- monoclinic ZnSi2O5 (space group P2_1, no. 4): r²SCAN density 3.16 g/cm³, energy above competing phases 19 meV/atom, cohesive energy 5.80 eV/atom
- AlSn2Bi (space group P3m1): r²SCAN+rVV10 net magnetic moment 0.00 μB per atom
- orthorhombic ordered V3Sb0.5P0.5 (space group Pmna, no. 53): r²SCAN volume 13.5 Å³ per atom
- Sc4ZrN2 (space group R3m): r²SCAN formation energy -1.22 eV per atom